Simulation summary

At the TASK level, a Ga vacancy near the interface of Al2O3 on As-terminated In0.5Ga0.5As(001) (8.4 Å into the In0.5Ga0.5As from interface 2, the lower As-terminated (001) face of In0.5Ga0.5As against Al2O3, at a site bonded to 4 As) (remark: one site in one model; a metastable level in HSE06; the defect moves or rebonds away from this site; not converged with the cell's size; the same calculation in HSE06 missed its lab check) shows a (+1/0) charge transition level above the VBM of In$_{0.5}$Ga$_{0.5}$As of 0.75 eV.